Calculated properties

pristine ruthenium (0001) substrate, O atom (bonded to 3 Ru of the surface) of the adsorbed product of the step MoO2Cl2 → MoOCl2* + O*, adsorbed at an areal density of 0.99/nm² by r²SCAN ΔSCF on r²SCAN+rVV10 geometries (remark: its lab check passed, but had no case like this; the product may have lower forms) => core-level O 1s binding energy (from the Fermi level, calibrated to one measured line) 530.36 eV
amorphous Al2O3 with 7.2 OH/nm², reaction [C6H6N]* + Ru(EtCp)2 → EtCp* + [C6H6N]Ru(EtCp) (Ru(EtCp)2 = bis(ethylcyclopentadienyl)ruthenium) at a full inhibitor layer of aniline (bound by aniline + OH* → C6H6N* + H2O; 4.5 per nm²), supercell area of 1.11 nm² by HSE06-D3(BJ)//r²SCAN+rVV10 (remark: not checked against measurements; a surface atom is drawn up, over an unknown barrier; an inhibitor lifts off the surface, over an unknown barrier; from a constrained structure, not a true saddle; one patch of a glass that a learned potential made; the slab has a lower form) => transition-state energy (relative to the separated reactants) 5.51 eV, activation barrier (from the adsorbed state) 6.24 eV
reaction Ru(CH3C(CH2)C(CH2)CH2)(CO)3* → Ru(CO)3* + CH3C(CH2)C(CH2)CH2* on Ru/Si-terminated CsCl-type RuSi(110) by harmonic transition-state theory on rev-vdW-DF2 (remark: this method missed its lab check on barriers) => log10 of the forward rate constant in s⁻¹ (200 °C) 5.3, log10 of the forward rate constant in s⁻¹ (300 °C) 6.8, log10 of the forward rate constant in s⁻¹ (400 °C) 7.8, log10 of the backward rate constant in s⁻¹ (300 °C, per site at unit coverages) 5.5
SrPd2As2 (I4/mmm), r2SCAN structure by r²SCAN + Boltzmann transport with a constant relaxation time (remark: this method missed its lab check on Hall coefficients for a constant mean free path; a component's sign depends on the scattering that is assumed) => ordinary weak-field Hall coefficient at 295 K (negative if electron-like) (field along a) 0.116 ×10⁻¹⁰ m³/C, ordinary weak-field Hall coefficient at 295 K (negative if electron-like) (field along c) -0.764 ×10⁻¹⁰ m³/C, ordinary weak-field Hall coefficient at 295 K (negative if electron-like) (averaged over directions) -0.177 ×10⁻¹⁰ m³/C
gaseous Sn(OH)(Me-amd)⁻, doublet, rearranged, anion of: (N,N'-dimethylacetamidinato)(hydroxo)tin by ωB97X-D3(BJ) => zero-point energy 3.905 eV
bismuth adatom on copper (111), non-reacted adsorption configuration by DFT-PBEsol (remark: the same calculation in r2SCAN+rVV10 missed its lab check) => binding energy against the free atom (positive if bound) 3.26 eV
gas-phase reaction TeH(OtBu) → TeH + OtBu by a collision-limit estimate on CCSD(T)//PBE0-D3(BJ) (remark: not checked against measurements; spin-orbit coupling is treated only roughly) => log10 of an upper bound on the high-pressure rate constant in s⁻¹ (200 °C) -5.8, log10 of an upper bound on the high-pressure rate constant in s⁻¹ (300 °C) -1.7, log10 of an upper bound on the high-pressure rate constant in s⁻¹ (400 °C) 1.1
gas-phase dissociative ionization e⁻ + GeH3(NEt2) → GeH3 + NEt2⁺ (rearranged) + 2 e⁻ by ωB97M-V//ωB97X-D3(BJ) (remark: not checked against measurements) => thermochemical threshold energy at 0 K 8.01 eV
Mo(110) with an adatom, reaction Mo(CO)2* + CO(g) → Mo(CO)3* at the added Mo atom (originally bonded to 4 Mo), cell area 1.75 nm² by RPBE//r²SCAN+rVV10 (remark: not checked against measurements; a state may be metastable; a structure isn't fully relaxed) => reaction energy of the ligand's uptake -1.61 eV
methylated amorphous SiO2 (a model of SiOCH), with 2.8 Si-CH3 and 1.4 OH per nm², carrying the product of O-H* + Ru(C6H6)(chd) → O-Ru(C6H6)(chd·H)*, reaction Ru(C6H6)(chd·H)* + H2 → RuH(C6H6)* + chd·H2, 1.45 nm² cell, gas at 10 Pa by transition-state theory on HSE06-D3(BJ)//r²SCAN+rVV10 (remark: not checked against measurements; a lower path may exist; an unconfirmed saddle; one patch of a glass that a learned potential made; the saddle may be that of another motion; the slab may have a lower form; with estimated vibrations) => log10 of the net rate per site in s⁻¹, ignoring competing reactions (150 °C) -12.8, log10 of the net rate per site in s⁻¹, ignoring competing reactions (250 °C) -9.5, log10 of the net rate per site in s⁻¹, ignoring competing reactions (350 °C) -7.3, log10 of the net rate per site in s⁻¹, ignoring competing reactions (450 °C) -5.6
near-interface O vacancy with N incorporated in an amorphous Al2O3/bixbyite In2O3(001) stack, z = 5.2 Å into amorphous Al2O3, with z = 0 at interface 1 by DFT-HSE06 (remark: one site in one model; this method missed its lab check) => isotropic N-14 hyperfine coupling of the atom with the most spin (charge state 0) 22.6 MHz
WOCl on W(110) by rev-vdW-DF2 => zero-point energy change on adsorption 0.04 eV, net Bader charge on the adsorbate -0.88 e, work function change on adsorption (one adsorbate per 1.14 nm²) -0.14 eV, highest harmonic wavenumber of the adsorbate 664 cm-1
a-Ga-Zn-O (cation ratio Ga:Zn = 5:1), Ga atom (bonded to 5 O at 1.86 to 2.07 Å), defect-free quenched configuration #2 by r²SCAN with semicore states (remark: such values missed their lab check; a learned potential made the glass) => quadrupole coupling C_Q of ⁷¹Ga -18.4 MHz
polar orthorhombic (Pca21) HfO2 with Ce on 6.25% of the cation sites, biaxially strained (-3%) (111) film, single Hf30Ce2O64 SQS, coherent polarization reversal through the tetragonal structure by DFT (LDA) (remark: not checked against measurements) => switching barrier 47.6 meV per formula unit, energy of the reversed state relative to the start, with the dopants left in place 12.1 meV per formula unit, spontaneous polarization (half the charge switched along c) 59.3 μC/cm²
NH2/NH3-terminated AlN(0001) (75%/25% of top-layer Al sites) after N-H* + MoOCl4 → N-MoOCl3* + HCl, reaction MoOCl3* + H2 → MoHCl3(OH)*, supercell area of 1.00 nm² by r²SCAN+rVV10 (remark: the polar slab has an unscreened field; the precursor's own reaction is doubtful; the reference surface relaxed to a lower form) => Bader charge of the reacting Mo atom at the transition state 2.33 e, Bader charge of the reacting O atom at the transition state -1.00 e
amorphous HfO2 with 6.7 OH/nm², reaction SiMe(NMe2)3 → SiMe(NMe2)2* + NMe2* (SiMe(NMe2)3 = tris(dimethylamino)(methyl)silane), in-plane cell area 1.19 nm², pressure of the gas 10 Pa by transition-state theory on rev-vdW-DF2//r²SCAN+rVV10 (remark: this method missed its lab check on sticking probabilities; one patch of a glass that a learned potential made; with estimated vibrations) => log10 of the rate constant of the reaction from the adsorbed state in s⁻¹ (250 °C) -4.2
otherwise unpassivated Si(001)-(2×1), reaction SiH2CH3* → SiH2* + CH3* (decomposition of an adsorbed fragment; the group's CH3 moves to a surface Si atom that is bonded to its site, and its Si atom bonds to a surface Si atom that is bonded to its site) at neighbouring atoms of two dimers in one row (Si-SiH2CH3 and Si-H), surface supercell of 2.36 nm² by r²SCAN+rVV10 (remark: a bare dimer is flat rather than buckled in some state) => length of the new C-Si bond in the product 1.89 Å, length of the new Si-Si bond in the product 2.35 Å
gas-phase reaction Al(N(CH3)2)2(CH3) → AlH(N(CH3)2)(CH3) + CH3NCH2 by ωB97M(2)//PBE0-D3(BJ) (remark: the same calculation in ωB97M-V missed its lab check on main-group barriers) => activation enthalpy at 298 K (one step) 180.0 kJ/mol
ZnInGaO4 (R3m, rhombohedral), W replacing Zn, modeled as ordered, 1 x 10^20 defects per cm^3 of charge +4, ignoring phonon scattering by free carriers, mean over all directions by PBEsol (partly with r²SCAN force constants) + T-matrix and Boltzmann transport (remark: the same calculation in r2SCAN missed its lab check on dopants that give free carriers; the real, disordered material conducts heat much less well) => lattice thermal conductivity at 300 K (with only the defect's mass change) 18.2 W/(m K)
Si3N4, primary knock-on silicon atom, β-Si3N4 structure, PKA coordinated by 4 N, 182-atom supercell, 0 K, recoil direction [-0.23 -0.31 0.54 1], 41° from the direction to a bonded neighbor, impact parameter 0.8 Å with the N atom 3.8 Å ahead, single trajectory at a PKA energy of 56.3 eV by PBEsol on r²SCAN geometries (remark: not checked against measurements) => potential energy over the perfect crystal's (at the trajectory's highest frame) 38.95 eV
gas-phase dissociative electron attachment e⁻ + Ru(allyl)2(cod) → Ru(allyl)2⁻ + cod, cod: 1,5-cyclooctadiene by ωB97M-V//ωB97X-D3(BJ) (remark: not checked against measurements) => thermochemical threshold energy at 0 K 1.21 eV
bare Ir(111), N atom (in CH3N; bonded to C, and to 3 Ir of the surface) of the adsorbed product of the step NMe2* → NMe* + CH3* (earlier: NMe2 is adsorbed alone), coverage 0.98 per nm² by RPBE ΔSCF on r²SCAN+rVV10 geometries (remark: its lab check passed, but had no case like this; the product may have lower forms) => core-level N 1s binding energy (from the Fermi level, calibrated to one measured line) 398.28 eV
one Mo atom on free-standing monolayer 1T-PtS2 with two S vacancies, one in each face and as close as they can be by rev-vdW-DF2 on r²SCAN+rVV10 geometries (remark: the same calculation in r2SCAN+rVV10 missed its lab check; includes a lasting relaxation of the sheet; the empty opening is metastable; a lower state that displaces an atom of the sheet isn't counted) => binding energy (at its deepest site, against the free atom, positive if bound) 4.92 eV, energy relative to an adatom on the pristine sheet (at its deepest site) -2.14 eV
Ca-doped Pbcn HfO2 (3.12 cat.% Ca) with compensating O vacancies on 1.56% of O sites, +3% biaxial strain relative to the polar phase's (111) plane, lowest-energy orientation for this phase, one Hf31CaO63 SQS cell by HSE06 on r²SCAN+rVV10 geometries (remark: not checked against measurements) => calculated band gap (counting any defect levels) 5.5 eV